Zn5Pb (space group R32)
functional: r2SCAN meta-GGA
cell volume per atom: 18.7 Å^3/atom